| Compound | Case | Theory | Remark | Result |
|---|---|---|---|---|
| aqueous-phase scission of the silicon–oxygen bond in SiF3-OSiH3 (a molecular model for SiO2) by H3PO4 | 3 further explicit waters, etchant at 1 mol/L, associative path | ωB97M-V/C-PCM//B3LYP-D4 | this method missed its lab check; the change with temperature is unreliable | per-bond log10 TST rate (rate in s⁻¹) for 1 M etchant at T = 80 °C 2.7; per-bond log10 TST rate (rate in s⁻¹) for 1 M etchant at T = 160 °C 2.6 |
| H3O⁺-assisted cleavage of the Ga–N bond by HF in water for the Ga(OH)2(H2O)-NHGa(OH)2(H2O) cluster model of GaN | 3 further explicit waters, etchant at 1 mol/L, its parts already together, a path on which the metal first binds the new group | PBE0-D3(BJ)/SMD//B3LYP-D4 | this method missed its lab check; the change with temperature is unreliable; the metal has fewer neighbors than in many solids, so may react far more easily than its film; the metal may hold too few waters; ωB97M-V's barriers on metals are below measured ones; forms with a further bridge, which can be much lower, were left out | per-bond log10 TST rate (rate in s⁻¹) for 1 M preassociated etchant at T = 80 °C 2.0 |
| aqueous cleavage of the Si-O bond of Si(CH3)-O at a corner of the cage Si4O6, whose other corners bear H (a cluster model of a low-k organosilicate) by OH⁻ | 3 further explicit waters, etchant at 1 mol/L, associative path | ωB97M-V/C-PCM//B3LYP-D4 | this method missed its lab check; the change with temperature is unreliable | per-bond log10 TST rate (rate in s⁻¹) for 1 M etchant at T = 80 °C 3.4 |
| the aqueous oxidation of the Ge-H bond of GeH(GeH3)2-H (a cluster model of germanium) by HO2⁻ | 2 further explicit waters, etchant at 1 mol/L, one-step oxidation | PBE0-D3(BJ)/SMD//B3LYP-D4 | this method missed its lab check; the change with temperature is unreliable; B3LYP-D4 and ωB97M-V disagree, so the saddle may be misplaced; ωB97M-V's barriers for Ge and SiGe are far above those from measured etch rates | per-bond log10 TST rate (rate in s⁻¹) for 1 M etchant at T = 80 °C -5.5 |
| aqueous-phase scission of the aluminum–oxygen bond in AlF2(H2O)-OAl(OH)2(H2O) (a molecular model for Al2O3) by H3PO4 | 3 further explicit waters, etchant at 1 mol/L, a path on which the metal first binds the new group | r2SCAN-D4/SMD//B3LYP-D4 | this method missed its lab check; the change with temperature is unreliable; the metal has fewer neighbors than in many solids, so may react far more easily than its film; the metal may hold too few waters; ωB97M-V's barriers on metals are below measured ones; forms with a further bridge, which can be much lower, were left out | per-bond log10 TST rate (rate in s⁻¹) for 1 M etchant at T = 80 °C 7.9; per-bond log10 TST rate (rate in s⁻¹) for 1 M etchant at T = 160 °C 8.8 |
| aqueous-phase scission of the silicon–oxygen bond in SiF3-OSi(OH)3 (a molecular model for SiO2) by H3PO4 | 3 further explicit waters, etchant at 1 mol/L, associative path | PBE0-D3(BJ)/SMD//B3LYP-D4 | this method missed its lab check; the change with temperature is unreliable | per-bond log10 TST rate (rate in s⁻¹) for 1 M etchant at T = 80 °C 4.3; per-bond log10 TST rate (rate in s⁻¹) for 1 M etchant at T = 160 °C 3.6 |
| Ge-Ge bond-breaking attack of HF2⁻(aq) on the GeH2(GeH3)-GeH3 cluster model of germanium | 3 further explicit waters, etchant at 1 mol/L, direct path with no adduct | ωB97M-V/C-PCM//B3LYP-D4 | this method missed its lab check; the change with temperature is unreliable; a lower path may exist; ωB97M-V's barriers for Ge and SiGe are far above those from measured etch rates | per-bond log10 TST rate (rate in s⁻¹) for 1 M etchant at T = 80 °C -11.4 |
| the aqueous cleavage of the Si-H bond of SiH(SiH3)2-H (a cluster model of silicon) by OH⁻ | 4 further explicit waters, etchant at 1 mol/L, associative path | r2SCAN-D4/SMD//B3LYP-D4 | this method missed its lab check; the change with temperature is unreliable | per-bond log10 TST rate (rate in s⁻¹) for 1 M etchant at T = 80 °C 1.8 |